{"compound": "zirconium(IV) silicate", "space_group": "I4₁/amd", "system": "O-site Cl (ClO), Δμ at the growth limit of lowest defect ΔHf", "method": "r2SCAN with HSE06 band edges", "energy of formation for net charge +1 with the electron chemical potential at the VBM [eV]": -1.11, "energy of formation for net charge 0 with the electron chemical potential at the VBM [eV]": 4.19, "energy of formation for net charge -1 with the electron chemical potential at the VBM [eV]": 8.89}
{"compound": "rock-salt HoSe", "space_group": "Fm-3m", "system": "(110) surface, ending in half a plane of HoSe over HoSe", "method": "r2SCAN", "Δz of surface Ho (positive away from the slab center) [angstrom]": -0.39, "Δz of surface Se (positive away from the slab center) [angstrom]": 0.16}
{"compound": "InTe", "space_group": "Pm-3m", "system": "(210) surface, ending in half a plane of Te over In", "method": "r2SCAN+rVV10", "directionally averaged tensile surface stress [N/m]": 1.0}
{"compound": "AgZnPO4", "space_group": "P21/c", "system": "(10-2) surface, ending in O over ZnO, from the bulk band edges", "method": "r2SCAN", "VBM depth below vacuum [eV]": 6.65}
{"compound": "Sc₃Mg₄Al", "space_group": "Immm", "system": "(011) surface plane, Mg-terminated, with Sc and Mg beneath", "method": "r2SCAN", "work function [eV]": 3.47}
{"compound": "t-zirconium(IV) oxide", "system": "Zr-site Li (LiZr)", "method": "DD-RSH-CAM", "remark": "further charges may be stable", "trap level Et − Ev (0/2+) [eV]": 1.82, "trap depth Ec − Et (0/2+) [eV]": 4.84, "trap level Et − Ev (−/0) [eV]": 1.87, "trap depth Ec − Et (−/0) [eV]": 4.78, "trap level Et − Ev (3−/−) [eV]": 2.44, "trap depth Ec − Et (3−/−) [eV]": 4.22}
{"compound": "YBrCl₂", "space_group": "C2/m", "method": "r2SCAN+rVV10", "layer height h from lowest to highest nucleus [angstrom]": 3.21, "monolayer strain on release from the crystal [%]": 0.0, "bulk interlayer spacing [angstrom]": 6.04, "shortest interlayer contact [angstrom]": 3.71}
{"compound": "NdMoO₄Br", "space_group": "P1̄", "system": "Mo-site Mn (MnMo), Wyckoff 2i, at 0.23 0.82 0.13 in direct coordinates", "method": "HSE06", "remark": "4f levels left out", "trap level Et − Ev (−/0) [eV]": 0.43, "trap depth Ec − Et (−/0) [eV]": 2.64, "trap level Et − Ev (2−/−) [eV]": 2.21, "trap depth Ec − Et (2−/−) [eV]": 0.86}
{"compound": "CoPd₂Pt", "space_group": "P4mm", "system": "(100) surface plane, terminated by a half layer of CoPd, with PdPt beneath", "method": "r2SCAN", "directionally averaged tensile surface stress [N/m]": 1.5}
{"compound": "AgGaP2S6", "space_group": "C2", "method": "HSE06", "theoretical monolayer band gap [eV]": 2.41}
{"compound": "bixbyite diindium trioxide", "space_group": "Ia3̄", "system": "In-site Ga next to an In-site vacancy (GaIn–VIn)", "method": "HSE06", "trap level Et − Ev (−/0) [eV]": 2.21, "trap depth Ec − Et (−/0) [eV]": 0.39, "trap level Et − Ev (3−/−) [eV]": 2.23, "trap depth Ec − Et (3−/−) [eV]": 0.38}
{"compound": "GdTi0.875Sc0.125O3", "space_group": "Pnma", "system": "random alloy", "method": "HSE06", "theoretical Eg [eV]": 2.15}